At the r2SCAN level, M-type yttrium tantalate(11-1) (top layer O, then Y) shows a scalar surface stress ½ Tr f (positive if tensile) of 1.8 N/m. According to r2SCAN, BaIrSn<sub>3</sub>(100) (space group I4mm) (top layer BaIrSn<sub>3</sub>, then BaIrSn<sub>3</sub>) has a scalar surface stress ½ Tr f (positive if tensile) of 1.2 N/m. According to r2SCAN, Sc<sub>6</sub>N<sub>5</sub>(10-1) (space group C2/m) (top layer Sc, then Sc<sub>4</sub>N<sub>5</sub>) has a scalar surface stress ½ Tr f (positive if tensile) of 2.8 N/m. According to r2SCAN, perovskite YRuO<sub>3</sub>(100) (top layer 2 O, then Y) has a scalar surface stress ½ Tr f (positive if tensile) of 0.8 N/m. At the r2SCAN level, ilmenite-type zinc metatitanate(0001) (space group R-3) (top layer Zn, then 3 O) shows a scalar surface stress ½ Tr f (positive if tensile) of -2.1 N/m. At the r2SCAN level, the (001) facet of Na<sub>2</sub>CO<sub>3</sub> (sodium carbonate) (space group C2/m) (top layer a half layer of Na, then 2 O) shows a scalar surface stress ½ Tr f (positive if tensile) of 0.5 N/m. According to r2SCAN, Li<sub>2</sub>BaMg<sub>2</sub>Si<sub>2</sub>(0001) (space group R-3m) (top layer a half layer of Ba, then Si) has a scalar surface stress ½ Tr f (positive if tensile) of 0.4 N/m. According to r2SCAN+U, ZnMnSnF<sub>6</sub>(10-12) (space group P-31c) (top layer 2 F, then F) has a scalar surface stress ½ Tr f (positive if tensile) of 0.2 N/m. According to r2SCAN, MgPt<sub>5</sub>As(001) (space group P4/mmm) (top layer a half layer of As, then 2 Pt) has a scalar surface stress ½ Tr f (positive if tensile) of 1.8 N/m. According to r2SCAN, YSc<sub>2</sub>InO(101) (space group P4/mmm) (top layer a half layer of YSc, then ScInO) has a scalar surface stress ½ Tr f (positive if tensile) of 1.0 N/m. According to r2SCAN+rVV10, the (11-20) surface of GaAlSbAs (space group R3m) (ending in GaAlSbAs over GaAlSbAs) has a scalar surface stress ½ Tr f (positive if tensile) of 0.8 N/m. According to r2SCAN, RbHg<sub>2</sub>(011) (space group Imma) (top layer Rb, then Hg) has a scalar surface stress ½ Tr f (positive if tensile) of 0.2 N/m. At the r2SCAN level, Hf<sub>2</sub>NbSb(101) (space group P4/mmm) (top layer a half layer of Nb, then Hf) shows a scalar surface stress ½ Tr f (positive if tensile) of 0.9 N/m. According to r2SCAN, ScAlCO(11-20) (space group P6<sub>3</sub>mc) (top layer ScAlCO, then ScAlCO) has a scalar surface stress ½ Tr f (positive if tensile) of -0.6 N/m. According to r2SCAN+rVV10, Tl<sub>4</sub>Nb<sub>2</sub>S<sub>11</sub>(001) (space group P-1) (top layer Tl, then S) has a scalar surface stress ½ Tr f (positive if tensile) of 0.1 N/m. According to r2SCAN, δ-NbNi<sub>3</sub>(010) (top layer a half layer of Ni, then NbNi) has a scalar surface stress ½ Tr f (positive if tensile) of 2.3 N/m. According to r2SCAN, MgPtSi(100) (space group Pnma) (top layer a half layer of Mg, then a half layer of Mg and Pt) has a scalar surface stress ½ Tr f (positive if tensile) of 1.6 N/m. According to r2SCAN, the (001) surface of BaMn2As2 (space group I4/mmm) (ending in half a plane of Ba over As) (remark: The ionisation energy lies outside the usual range, so it may be wrong) has a scalar surface stress ½ Tr f (positive if tensile) of -0.1 N/m. According to r2SCAN, Sr<sub>3</sub>Zn<sub>2</sub>In<sub>4</sub>(010) (space group C2/m) (top layer Sr<sub>3</sub>Zn<sub>2</sub>In<sub>4</sub>, then Sr<sub>3</sub>Zn<sub>2</sub>In<sub>4</sub>) has a scalar surface stress ½ Tr f (positive if tensile) of 0.8 N/m. At the r2SCAN+rVV10 level, B1 lanthanum bismuthide(100) (top layer LaBi, then LaBi) shows a scalar surface stress ½ Tr f (positive if tensile) of 0.8 N/m. At the r2SCAN level, the (001) surface of Li2Nd2Ge3 (space group Cmcm) (ending in LiGe over Nd2Ge) shows a scalar surface stress ½ Tr f (positive if tensile) of 1.9 N/m. According to r2SCAN, the (010) surface of YMg2Pd (space group Cmcm) (ending in Y over 2 Mg) has a scalar surface stress ½ Tr f (positive if tensile) of 0.7 N/m. At the r2SCAN level, orthorhombic cobalt diantimonide(101) (top layer Sb, then Co) shows a scalar surface stress ½ Tr f (positive if tensile) of 0.1 N/m. At the r2SCAN+U level, double perovskite barium manganese tungstate(100) (top layer a half layer of Ba, then O) shows a scalar surface stress ½ Tr f (positive if tensile) of 2.1 N/m. According to r2SCAN, Mn<sub>4</sub>Co<sub>3</sub>(11-20) (space group R-3) (top layer a half layer of Mn, then MnCo) has a scalar surface stress ½ Tr f (positive if tensile) of 0.1 N/m. At the r2SCAN level, Co<sub>5</sub>Si(010) (space group Pmmn) (top layer a half layer of CoSi, then 2 Co) shows a scalar surface stress ½ Tr f (positive if tensile) of 2.6 N/m. At the r2SCAN+rVV10 level, Ba<sub>4</sub>P<sub>2</sub>O(112) (space group I4/mmm) (top layer a half layer of Ba, then Ba) shows a scalar surface stress ½ Tr f (positive if tensile) of 0.4 N/m. At the r2SCAN level, Sm<sub>3</sub>Os(010) (space group Pnma) (top layer Sm, then SmOs) shows a scalar surface stress ½ Tr f (positive if tensile) of 1.2 N/m. At the r2SCAN+rVV10 level, SrGa<sub>2</sub>Te<sub>4</sub>(011) (space group Cccm) (top layer 2 Te, then SrGa<sub>2</sub>) shows a scalar surface stress ½ Tr f (positive if tensile) of 0.6 N/m. According to r2SCAN, the (211) surface of Si (space group Ia-3) (ending in Si over Si, Si and 2 Si) has a scalar surface stress ½ Tr f (positive if tensile) of 0.5 N/m. At the r2SCAN level, the (0001) facet of Ba<sub>3</sub>CaNb<sub>2</sub>O<sub>9</sub> (barium calcium niobate) (space group P-3m1) (top layer a half layer of Ca, then Ba) shows a scalar surface stress ½ Tr f (positive if tensile) of 0.2 N/m. At the r2SCAN+rVV10 level, TlGdTe<sub>2</sub>(0001) (space group R-3m) (top layer a half layer of Tl, then Te) shows a scalar surface stress ½ Tr f (positive if tensile) of 0.2 N/m.